Cs2Rb2Na4SeS3 (I4mm) by HSE06 hybrid DFT -> mixing enthalpy with respect to P4mm CsRbNa2S2 and P4mm CsRbNa2Se2 1.802 meV per atom